{"compound": "ZrAl3", "space_group": "I4/mmm", "system": "D023 structure, in shear on (001) along [110], other stresses relaxed", "method": "r2SCAN meta-GGA", "remark": "not checked against measurements", "engineering shear strain γ at the ideal shear strength [%]": 19.2}
{"compound": "Ru", "space_group": "Fm3̄m", "system": "shear plane (111), shear direction [1̄1̄2], remaining stresses zero", "method": "RPBE", "remark": "not checked against measurements; in r2SCAN an instability sets in before the peak", "engineering shear strain γ at the ideal shear strength [%]": 24.5}